Simulation summary

With DFT-LDA, we obtain for C₂GeW₄Zn (P6̄m2, no. 187) a heat of formation of 0.07 eV/atom. With PET-OMAD-S (machine-learned potential), we obtain for AlAsGa₂S₃ (Cm, no. 8) a heat of formation of -0.67 eV/atom. With MACE-MPA-0 (machine-learned potential), we obtain for RhSiY₂ (Amm2, no. 38) a heat of formation of -0.86 eV/atom. Calculations on W2VC3 (Cm) with r²SCAN+SOC yield a heat of formation of -0.20 eV/atom. Calculations on CdInLa₂ (P4/mmm, no. 123) with DFT (r2SCAN) yield a heat of formation of -0.51 eV/atom. With DFT (PBEsol), we obtain for AlGePd₅ (P4/mmm, no. 123) a heat of formation of -0.61 eV/atom. Calculations on chalcopyrite ZnGeSb2 (I-42d) with LAK (remark: doubtful: it includes the strain energy of another functional's geometry) yield a heat of formation of -0.08 eV/atom. Calculations on AgHfIn (P6₃/mmc, no. 194) with DFT (r2SCAN) yield a heat of formation of -0.11 eV/atom. With LAK, we obtain for MgSTe₃Zn₃ (Pm, no. 6) (remark: doubtful: it includes the strain energy of another functional's geometry) a heat of formation of -0.77 eV/atom. With DFT-LDA, we obtain for HgLaSi (P6₃/mmc, no. 194) a heat of formation of -0.63 eV/atom. With hybrid DFT (HSE06), we obtain for Nb₂TaZr (Fm3̄m, no. 225) (remark: doubtful: it includes the strain energy of another functional's geometry) a heat of formation of 0.12 eV/atom. Calculations on CdHg₂Te₄Zn (Amm2, no. 38) with BEEF-vdW yield a heat of formation of -0.24 eV/atom.